BiSbS3, sheet
functional: r2SCAN+rVV10
CBM effective mass: 0.18 mₑ

Ni-Ag-Ga compound NiAgGa$_4$ (P4/mmm), under uniaxial strain of -2% in the [001] direction
functional: BEEF-vdW
DOS near E$_F$ (about ±0.2 eV): 0.403 states/eV per atom
uniaxial stress (tension positive): -0.883 GPa

NaAc$_2$FeSe$_6$ (sodium actinium iron selenide) (Fm$\bar{3}$m)
functional: PBEsol
DOS near E$_F$ (about ±0.2 eV): 0.772 states/eV per atom
elastic constant C$_{11}$: 99.64 GPa
elastic constant C$_{12}$: 43.26 GPa
elastic constant C$_{44}$: -7.40 GPa
maximum local spin moment: 1.784 μB

SnGeSe2 (Imma)
functional: TPSSh
remark: doubtful: it includes the strain energy of another functional's geometry
relative energy vs. R$\bar{3}$m ordering: 5.387 meV/atom

Ba-Mg-Cu-Bi compound Ba$_3$Mg$_2$Cu$_2$Bi$_4$ (P$\bar{3}$m1), (0001)-plane biaxial strain: +1%
functional: PBEsol
energy relative to the unstrained structure: 1.583 meV/atom
half-trace of the in-plane stress tensor (compression negative): 0.871 GPa

tricopper antimonide (Pm$\bar{3}$m)
functional: revTPSS
formation energy: 0.0 eV/atom
observed: Cu3Sb (phase not stated): formation enthalpy = -2.5 kcal/mol (298 K)

Hf$_3$PtSe$_8$ (hafnium platinum selenide) (P1), -3% biaxial (001) strain at constant perpendicular cell length
functional: HSE06+D3
mean distance to the closest neighbouring atom: 2.564 Å
minimum distance from Se to its nearest neighbors: 2.506 Å
longest Se bond length in the first coordination shell: 2.709 Å

Ga$_3$B$_2$P$_2$Sb$_3$ (I$\bar{4}$m2)
functional: r2SCAN
V/N: 21 Å3/atom

Ni-Ag compound Ni$_5$Ag$_3$ (Fmmm), under uniaxial strain of -1.2% in the [100] direction
functional: r2SCAN
longest Ni bond length in the first coordination shell: 2.881 Å
⟨ε$_⊥$⟩: 0.436 %

α-O (C2/m), at 3 GPa
functional: mBJ
CBM effective mass: 2.22 mₑ

RuCoAl2 (P4/mmm)
functional: r2SCAN
DOS near E$_F$ (about ±0.2 eV): 0.559 states/eV per atom
mean magnitude of the group velocity on the Fermi surface: 4.526 10⁵ m/s

V$_5$RuGe$_2$ (vanadium ruthenium germanide) (P$\bar{4}$m2)
functional: HSE06
bulk modulus: 229 GPa